hexagonal SnReS2Se2 (P-6m2, #187)
functional: PBE+D3(BJ)
cell volume per atom: 20.9 A^3/atom